{"formula": "ordered InP0.5As0.5", "sg": "P3m1, no. 156", "xc": "HSE06", "calculated smallest direct gap [eV]": 0.603}
{"formula": "AgAlO2", "sg": "P63/mmc", "case": "+2.25% uniaxial strain along [1-100]", "xc": "HSE06", "calculated smallest direct gap [eV]": 4.140}
{"formula": "ordered In0.25Al0.75Bi", "sg": "P3m1, no. 156", "case": "on the lattice of InAl3Sb4", "xc": "TASK", "calculated smallest direct gap [eV]": 0.623}
{"formula": "Li2GaBTe4", "sg": "I-4", "xc": "PBEsol0", "calculated smallest direct gap [eV]": 3.142}